When HfZr4 (space group P-6m2) is calculated with r²SCAN, the density of states within about 0.4 eV of the Fermi level is 0.987 states/eV per atom. We ran PBE on the (11-20) face of Co2Cu2Ni3 (space group R3m) (5.0 Å film) and found that its work function is 4.44 eV.